DFT results

At the r²SCAN+rVV10 level, C6H10Cl2Cu2N2O2 in C2/c shows an average volume of nitrogen atoms by Bader partitioning of 10.3 Å^3, an average volume of hydrogen atoms by Bader partitioning of 6.0 Å^3, an average volume of copper atoms by Bader partitioning of 13.8 Å^3, an average volume of carbon atoms by Bader partitioning of 9.6 Å^3, an average volume of oxygen atoms by Bader partitioning of 19.7 Å^3 and an average volume of chlorine atoms by Bader partitioning of 31.2 Å^3.

At the DFT-r2SCAN level, Sc4Pd2Pt in R-3m shows a resistivity–mean free path product along the worst axis of 18.3 ×10⁻¹⁶ Ω m².